Calculated properties

TASK predicts that an H interstitial near the interface of pseudomorphic Al0.5Ga0.5N with GaN(0001) (2.4 Å into the Al0.5Ga0.5N from interface 1, the Ga face, (0001), of GaN against Al0.5Ga0.5N, bonded to 1 N at charge +1, bonded to 1 Al + 2 Ga at charge -1) (remark: one site in one model; a metastable level in HSE06; the same calculation in HSE06 missed its lab check) has an E_t − E_v (0/-1), GaN of 1.34 eV. r2SCAN on r2SCAN+rVV10 geometries predicts that one triplet O2 molecule in amorphous ZrO2 (at one cell's bottleneck, in a ring of 4 Zr and 4 O atoms, centred 1.43 Å from the nearest atom of the undisturbed glass, closest contact O to O 2.07 Å) (remark: not checked against measurements; a learned potential made the glass; the search can miss sites where the gas takes an electron or reacts; for the intact gas, which may also react with the glass; the gas is partly an ion, which semilocal DFT favours; some of the gas's spin passes to the glass; a lower path may be missing) has an energy barrier for permeation from the gas phase to the highest saddle point on the most favourable path through the glass of 4.04 eV and a migration energy E_m (deepest site to the peak of the lowest-barrier path across the glass) of 3.01 eV. transition-state theory with Eckart tunneling on PBE0-D3(BJ)//ωB97X-D3(BJ) predicts that the gas-phase silylation SiH(N(CH3)2)3 + Si2H6 → CH3N(CH3)SiH(SiH3)N(CH3)CH3 + SiH3N(CH3)2 (remark: not checked against measurements) has a log10(k_∞/cm³ molecule⁻¹ s⁻¹) at 100 °C of -39.0, a log10(k_∞/cm³ molecule⁻¹ s⁻¹) at 200 °C of -34.2, a log10(k_∞/cm³ molecule⁻¹ s⁻¹) at 300 °C of -31.0 and a log10(k_∞/cm³ molecule⁻¹ s⁻¹) at 400 °C of -28.7. r2SCAN + T-matrix and Boltzmann transport predicts that a Ga-for-Be substitution (GaBe) in wurtzite beryllia (charge -1, no free-carrier scattering, 1e20 defects/cm³, 300 K, relaxation-time approximation) (remark: this method missed its lab check on dopants that give free carriers; the defect's scattering is probably a little low) has a 50% accumulation frequency of the lattice thermal conductivity of 10 THz and a phonon MFP Λ at κ_cum/κ_L = 50% of 26 nm. binary-encounter-Bethe (BEB) theory on Hartree-Fock orbitals with an ωB97M-V threshold predicts that gaseous SnCl3(dmae) (name: trichloro(2-dimethylaminoethoxo)tin) (remark: not checked against measurements) has a total electron-impact ionization cross section at 12 eV of 0.252 Å². HSE06 on r2SCAN geometries gives an O atom (bonded to 3 In; 3.57 Å from the defect) at interstitial H (charge +1; as a hydroxyl; nearest metals In at 2.6 Å, In at 2.7 Å, In at 3.1 Å, In at 3.3 Å and In at 3.4 Å) in In2O3 in the amorphous phase (remark: such values missed their lab check; a learned potential made the glass; includes a lasting rearrangement of the glass) an electric quadrupole coupling constant C_Q of the O-17 nucleus of -3.68 MHz. r2SCAN molecular dynamics predicts that the recoil ejection of Ge from the surface of fluorinated rutile GeO2(110), with 5.6 terminal F and 5.6 bridging F per nm² (kick along the outward normal to the Ge atom, which has 4 Ge-O and 2 Ge-F bonds to the surface and lies 1.96 Å below the highest atom, 1.07 nm² cell at 0 K, one trajectory after a recoil of 17.16 eV, the departing fragment being the kicked atoms with any ligands that hung on them, less any that have broken away) has a maximum force holding the departing fragment back of 12.09 eV/Å and a height of the departing fragment above its starting position at the greatest restoring force of 0.71 Å. DFT-HSE06 gives a Ti-for-Si substitution (TiSi) in tetragonal GeSi3 (P-4m2) (an ordered alloy, on the 2g site with 2 Si + 2 Ge neighbours at a mean 2.38 Å) a shortest Ti–Ge separation, defect charge 0 of 2.51 Å.